Simulation summary

the gas-phase addition of HCl to MoOCl₄ to form Mo(OH)Cl₅ was studied in transition-state theory with Eckart tunneling on r²SCAN-D4//ωB97X-D3(BJ) (remark: not checked against measurements; may be far slower at low pressure), where its log10(k∞/cm³ molecule⁻¹ s⁻¹) at 100 °C equals -25.0, its log10(k∞/cm³ molecule⁻¹ s⁻¹) at 200 °C equals -22.6, its log10(k∞/cm³ molecule⁻¹ s⁻¹) at 300 °C equals -20.9 and its log10(k∞/cm³ molecule⁻¹ s⁻¹) at 400 °C equals -19.7.